Compound	Space group	System	Theory	Result
Zr2Ti3Si4(010) surface	P21/c	d_slab = 6.8 Å	hybrid DFT (HSE06)	density of states within about 0.2 eV of the Fermi energy 0.538 states/eV per atom
ordered ZnS0.75Te0.25	R3m	neutral zinc self-interstitial, 48-atom simulation cell	PBE0	calculated width of the largest electronic gap close to E_F 1.688 eV; calculated energy separation between the highest filled and lowest empty states 1.688 eV